DFT results

Hf2ZrTiSi2 (Fmm2) was studied in PBEsol, where its wavenumber of the lowest-lying optical phonon at the Brillouin zone centre (negative if imaginary) equals 110.5 cm⁻¹, its electron-phonon mass enhancement parameter λ equals 0.234 and its mean free path le of conduction electrons at 300 K equals 8.568 nm. CsCl-type RhIn (Pm-3m) (-1.6% biaxial strain in the (110) plane) was studied in PBEsol, where its wavenumber of the lowest-lying optical phonon at the Brillouin zone centre (negative if imaginary) equals 169.7 cm⁻¹. RbKLi2Se2 (P4mm) (biaxially strained by -3% in the (110) plane) was studied in r²SCAN, where its wavenumber of the lowest-lying optical phonon at the Brillouin zone centre (negative if imaginary) equals 76.34 cm⁻¹, its average high-frequency dielectric constant equals 3.775 and its zero-frequency electronic refractive index (directional average) equals 1.943. Within PBEsol, CsGaTe2 (C2/c) is found to have a wavenumber of the lowest-lying optical phonon at the Brillouin zone centre (negative if imaginary) of 17.56 cm⁻¹, an average high-frequency dielectric constant of 6.002 and a zero-frequency electronic refractive index (directional average) of 2.450. Within PET-OMAD-S+D3(BJ) (machine-learned potential), WMo3SSe7 (P3m1) (external pressure of 6 GPa) is found to have a wavenumber of the lowest-lying optical phonon at the Brillouin zone centre (negative if imaginary) of 31.33 cm⁻¹. Within HSE06, CuAg (I41/amd) is found to have a wavenumber of the lowest-lying optical phonon at the Brillouin zone centre (negative if imaginary) of 110.6 cm⁻¹. Ca2CdSe3 (Immm) was studied in PBEsol, where its wavenumber of the lowest-lying optical phonon at the Brillouin zone centre (negative if imaginary) equals -62.63 cm⁻¹. Ba3Sc2Cu2O5S2 (I4/mmm) (-2.25% [001] uniaxial strain, lateral dimensions fixed) was studied in r²SCAN, where its wavenumber of the lowest-lying optical phonon at the Brillouin zone centre (negative if imaginary) equals 46.66 cm⁻¹, its average high-frequency dielectric constant equals 5.390 and its zero-frequency electronic refractive index (directional average) equals 2.322. Sn3Ge4C (P3m1) (-1% uniaxial strain along [0001]) was studied in PBEsol, where its wavenumber of the lowest-lying optical phonon at the Brillouin zone centre (negative if imaginary) equals 28.72 cm⁻¹. TaNbPt2Pd8 (C2/m) (+4.5% uniaxial strain along [100], other dimensions held) was studied in r²SCAN, where its wavenumber of the lowest-lying optical phonon at the Brillouin zone centre (negative if imaginary) equals 26.85 cm⁻¹. MoGeO2 (C2/m) (biaxially strained by -3% in the (010) plane) was studied in LDA, where its wavenumber of the lowest-lying optical phonon at the Brillouin zone centre (negative if imaginary) equals 66.06 cm⁻¹. TaPt2S3Se3 (P3m1) (uniaxial strain ε = -2.4% along [1-100]) was studied in rVV10, where its wavenumber of the lowest-lying optical phonon at the Brillouin zone centre (negative if imaginary) equals 21.26 cm⁻¹.